First-principles data

According to optB88-vdW//rev-vdW-DF2, the reaction HCOOH* → HCO* + OH* on Ru(10-15) precovered with 1.8 acac per nm² (1.69 nm² cell, acac: acetylacetonate) (remark: the same calculation in rev-vdW-DF2 missed its lab check on clean surfaces' barriers; the clean surface's value is doubtful; the clean surface's cell may differ in width) has a coverage-induced shift of the transition-state energy from its clean-surface value, both relative to the gas phase of -0.15 eV.